First-principles data

| crystal | system | method | remark | adsorption energy (negative if bound) [eV] |
|---|---|---|---|---|
| ClF<sub>3</sub> adsorption on clean P4_2/mnm TiO<sub>2</sub>(110) | coverage 0.87 per nm², intact | ωB97M-V//r2SCAN+rVV10 | not checked against measurements; depends on the slab's thickness; at best metastable, as a reacted form is lower in r2SCAN+rVV10 | -0.74 |